DFT results

## Hf4SnPbAs6 in I-42m, (100) plane strained biaxially by +1.6%
SevenNet-l3i5 (machine-learned potential) results
remark: without LO-TO splitting
highest zone-center phonon frequency: 226 cm⁻¹

## Sc2PdAu in Fm-3m
PBEsol+DMFT results
computed band gap: 0.0 eV

## MoSiGe in P3_212
HISS results
computed band gap: 0.6 eV

## Sr4TiSnO8 in C2/m
DFT-PBEsol results
lattice constant a: 12.47 Å
lattice constant b: 5.592 Å
lattice constant c: 5.638 Å
density: 5.449 g/cm³
mean distance to the nearest neighbour: 2.105 Å
β of the conventional cell: 90.02 °

## zincblende MgTe, under uniaxial strain of -1% in the [001] direction
PBEsol+D3(BJ)-ATM results
lowest optical phonon at the zone centre (negative if imaginary): 248.9 cm⁻¹
mean electronic relative permittivity: 5.618
long-wavelength refractive index (mean over directions): 2.370
birefringence (extraordinary less ordinary index): -0.005

## AcLaTl2S4 in P2/m
DFT-r2SCAN results
remark: doubtful
mean electron effective mass: 0.97 electron masses

## Mn3HgTe4 in P1, under uniaxial strain of -3% in the [010] direction
HSE12s results
largest spin moment on one atom: 4.710 μB
energy relative to the unstrained cell: 4.513 meV/atom
uniaxial stress, positive in tension: -1.402 GPa

## TiRuAl4 in Amm2
SevenNet-l3i5 (machine-learned potential) results
lowest optical phonon at the zone centre (negative if imaginary): 120.2 cm⁻¹

## AlZrTa in Cmme
TM results
density of states within about 0.2 eV of the Fermi level: 1.069 states/eV per atom

## Zn6Te5S in Cm, +2% biaxial strain in the (001) plane
M05-2X results
computed band gap: 4.0 eV

## V2MoSi in Ama2
PBEsol+DMFT results
largest lasting moment of a d shell in the paramagnet: 0.167 μB
largest instantaneous moment of a d shell: 1.855 μB
mass enhancement of the quasiparticles: 1.219

## NiBi2 in C2/m, under uniaxial strain of +0.8% in the [001] direction
DFT-r2SCAN results
density of states within about 0.2 eV of the Fermi level: 0.459 states/eV per atom
energy relative to the unstrained cell: 0.211 meV/atom
uniaxial stress, positive in tension: 0.428 GPa